Computed values

Calculations on HfO₂ (P3̄m1, trigonal) with PBE+D3(BJ) (remark: without LO-TO splitting) yield a top zone-centre optical mode of 548 cm-1. In the lab, HfO2 (monoclinic, P21/c) shows a highest zone-centre phonon of 774 cm⁻¹ (highest Raman-active mode, Raman spectroscopy).
Calculations on Sn₃Cd₃SSe₅ (P3m1, trigonal) with PBE (remark: without LO-TO splitting) yield a top zone-centre optical mode of 209 cm-1.
With MACE-MPA-0 (machine-learned potential), we obtain for YbSi (Cmcm, orthorhombic) (uniaxial strain ε = +1.6% along [100]) (remark: without LO-TO splitting) a top zone-centre optical mode of 360 cm-1.
With PBEsol, we obtain for Li₈GeO₆ (R3̄, rhombohedral) (remark: without LO-TO splitting) a top zone-centre optical mode of 653 cm-1.
With SevenNet-l3i5 (machine-learned potential), we obtain for CuZn5O6 (P-4m2) (remark: without LO-TO splitting) a top zone-centre optical mode of 526 cm-1.
Calculations on a sheet of Bi2Te3 (-1% biaxial strain in its plane) with SevenNet-l3i5 (machine-learned potential) (remark: without LO-TO splitting) yield a top zone-centre optical mode of 141 cm-1.
With rigid-ion Morse (force field), we obtain for ordered Sn₀.₅Si₀.₅O₂ (Cmmm, orthorhombic) (8 GPa) (remark: without LO-TO splitting) a top zone-centre optical mode of 979 cm-1.
Calculations on GaInAsSb (P3m1, trigonal) with PBEsol (remark: without LO-TO splitting) yield a top zone-centre optical mode of 238 cm-1.
Calculations on Ca2HfZrO6 (P4/mmm) with SevenNet-0 (machine-learned potential) (remark: without LO-TO splitting) yield a top zone-centre optical mode of 816 cm-1.
Calculations on FeCo₃ (Pm3̄m, cubic) with PBEsol (remark: without LO-TO splitting) yield a top zone-centre optical mode of 307 cm-1.
Calculations on Bi₂ZrMg (R3̄m, rhombohedral) with PBEsol (remark: without LO-TO splitting) yield a top zone-centre optical mode of 189 cm-1.
Calculations on Ga4PAs3 (Pmm2) with MACE-MPA-0 (machine-learned potential) (remark: without LO-TO splitting) yield a top zone-centre optical mode of 333 cm-1.